r2SCAN meta-GGA predicts that Ta2Ni3Ge [P63/mmc] has a real permittivity ε′ at 633 nm of -0.11 and an imaginary part of the dielectric constant at a wavelength of 633 nm of 22.
r2SCAN meta-GGA gives Ca<sub>3</sub>Sn [P6<sub>3</sub>/m, #176] a real permittivity ε′ at 633 nm of 8.8 and an imaginary part of the dielectric constant at a wavelength of 633 nm of 18.
r2SCAN meta-GGA predicts that Ag<sub>2</sub>PPd<sub>6</sub> [Fm-3m, #225] has a real permittivity ε′ at 633 nm of -7.0 and an imaginary part of the dielectric constant at a wavelength of 633 nm of 14.
r2SCAN meta-GGA predicts that NbNi<sub>4</sub>P<sub>4</sub>Zr<sub>4</sub> [I4/m, #87] has a real permittivity ε′ at 633 nm of 2.2 and an imaginary part of the dielectric constant at a wavelength of 633 nm of 18.